DFT results

interstitial hydrogen in amorphous indium scandium oxide (In:Sc = 5:1), mean value over the sites by HSE06 (relaxed in HSE06) + transition-state theory with r2SCAN prefactors (remark: a learned potential made the glass; not checked against measurements) -> common logarithm of the proton jump frequency in s⁻¹ from one O to another over the lowest barrier, charge state +1, at 100 °C 5.5, common logarithm of the proton jump frequency in s⁻¹ from one O to another over the lowest barrier, charge state +1, at 250 °C 7.6, common logarithm of the proton jump frequency in s⁻¹ from one O to another over the lowest barrier, charge state +1, at 400 °C 8.8
interstitial chlorine in amorphous gallium zinc oxide (Ga:Zn = 1:2), mean value over the sites by HSE06 + transition-state theory with r2SCAN prefactors (remark: a learned potential made the glass; not checked against measurements; a lower hop is often missed; one hop doesn't show how mobile it is) -> lg of the lowest-barrier Cl migration-hop rate in s⁻¹, charge -1, at 100 °C 0.9, lg of the lowest-barrier Cl migration-hop rate in s⁻¹, charge -1, at 250 °C 4.3, lg of the lowest-barrier Cl migration-hop rate in s⁻¹, charge -1, at 400 °C 6.1
Cl dopant at the O site of amorphous In-Zn-O with cation ratio In:Zn = 1:2, mean value over the sites by HISS + transition-state theory with r2SCAN prefactors (remark: a learned potential made the glass; not checked against measurements; a lower hop is often missed; one hop doesn't show how mobile it is) -> lg of the lowest-barrier Cl migration-hop rate in s⁻¹, charge +1, at 100 °C -13.7, lg of the lowest-barrier Cl migration-hop rate in s⁻¹, charge +1, at 250 °C -6.1, lg of the lowest-barrier Cl migration-hop rate in s⁻¹, charge +1, at 400 °C -1.9
interstitial F in amorphous Ga-Zn oxide (Ga:Zn = 5:1), mean over sites by HSE06 + transition-state theory with r2SCAN prefactors (remark: a learned potential made the glass; not checked against measurements; a lower hop is often missed; one hop doesn't show how mobile it is) -> lg of the lowest-barrier F migration-hop rate in s⁻¹, charge -1, at 100 °C 1.4, lg of the lowest-barrier F migration-hop rate in s⁻¹, charge -1, at 250 °C 4.7, lg of the lowest-barrier F migration-hop rate in s⁻¹, charge -1, at 400 °C 6.5